GW (G0W0 from PBE) predicts that orthorhombic ordered Si<sub>0.5</sub>Ge<sub>0.5</sub> [Imm2] has a calculated electronic band gap of 1.0 eV. Measurements on Si0.5Ge0.5 (alloy, amorphous) find an optical gap of 1.45 eV (film, hydrogenated a-Si,Ge:H, about 50 at.% Ge, glow discharge, Tauc plot). GGA-PBEsol gives Mo2SiGe3 [Pm] (+3% biaxial strain in the (001) plane) a calculated electronic band gap of 0.0 eV. GW (G0W0 from PBE) predicts that AlCl3 (aluminum chloride) [C2/m] (at 4 GPa) has a calculated electronic band gap of 7.4 eV. r²SCAN predicts that orthorhombic Zr<sub>2</sub>Pb<sub>4</sub>Sb<sub>2</sub>O<sub>13</sub> [Imm2] (at 6 GPa) has a calculated electronic band gap of 1.9 eV. RPBE gives orthorhombic Al<sub>6</sub>Pt<sub>3</sub>Ti [Amm2] (at 5 GPa) a calculated electronic band gap of 0.0 eV. GGA-PBEsol gives ilmenite SnMgO<sub>3</sub> (at 2.5 GPa) a calculated electronic band gap of 2.8 eV. In experiments on SnMgO3 (phase not stated), the optical gap is 3.38 eV (film, direct allowed, spray-deposited from 1:1 Mg:Sn solution, annealed at 500 C, Tauc plot). LDA predicts that cubic Mg<sub>3</sub>P<sub>2</sub> [Pn-3m] (+1.5% biaxial strain in the (111) plane) has a calculated electronic band gap of 0.8 eV. As measured, unstrained Mg3P2 (Ia-3) has a band gap of 1.6 eV (approximate value). HSE predicts that alpha-FeBiO<sub>3</sub> has a calculated electronic band gap of 3.3 eV. revPBE predicts that Ni3Sb [P63/mmc] has a calculated electronic band gap of 0.0 eV. HSE03 gives rhombohedral WMg<sub>3</sub>O<sub>6</sub> [R-3] a calculated electronic band gap of 4.3 eV. HSE06+D3(BJ) predicts that LiBiO3 [R-3c] has a calculated electronic band gap of 1.7 eV. In the lab, LiBiO3 (Pccn) shows an optical gap of 1.7 eV (diffuse reflectance). optB88-vdW predicts that hexagonal Pt<sub>3</sub>Ru<sub>3</sub>La<sub>2</sub>B<sub>4</sub> [P6/mmm] has a calculated electronic band gap of 0.0 eV. HSEsol predicts that tetragonal ZnSnSe<sub>2</sub> [P4mm] (at 2 GPa) has a calculated electronic band gap of 0.0 eV. r2SCAN+rVV10 gives SnGeS2 [P4mm] a calculated electronic band gap of 0.3 eV. vdW-DF-C09 gives monoclinic BiCuBr<sub>2</sub>I<sub>2</sub> [P2/m] (at 1.5 GPa) a calculated electronic band gap of 0.4 eV. GGA-PBE gives trigonal Pb<sub>6</sub>S<sub>5</sub>Se [P-3m1] (+3% biaxial strain in the (0001) plane) a calculated electronic band gap of 0.2 eV. GGA-PBEsol predicts that tetragonal NiCo<sub>2</sub>Mo<sub>2</sub> [I4/mmm] (+0.75% biaxial strain in the (110) plane) has a calculated electronic band gap of 0.0 eV. optB88-vdW gives GeSiC2 [R3m] (+0.5% biaxial strain in the (11-20) plane) a calculated electronic band gap of 1.6 eV. HSE03 predicts that monoclinic TiSnPb<sub>2</sub>O<sub>6</sub> [P2<sub>1</sub>/c] (+3% biaxial strain in the (001) plane) has a calculated electronic band gap of 2.4 eV. PBE0@PBE predicts that orthorhombic Zr<sub>2</sub>BiKO<sub>6</sub> [Pmm2] has a calculated electronic band gap of 5.5 eV. GGA-PBE predicts that Sn2Si4CGe5 [Cm] (at 4 GPa) has a calculated electronic band gap of 0.0 eV. HSE06+D3(BJ)-ATM gives monoclinic BiAs<sub>3</sub>SeTe<sub>5</sub> [Cm] (remark: doubtful: the step to a band edge, which was taken from another method's bands, may not hold here) a calculated electronic band gap of 0.4 eV. MS2 predicts that orthorhombic InS [Pnnm] (remark: doubtful: the result may owe much to the strain of another method's geometry) has a calculated electronic band gap of 1.7 eV. Measurements on it find a band gap of 2.07 eV (β, orthorhombic, indirect). GGA-PBE gives cubic Zr<sub>2</sub>SrBaO<sub>6</sub> [Fm-3m] a calculated electronic band gap of 3.3 eV.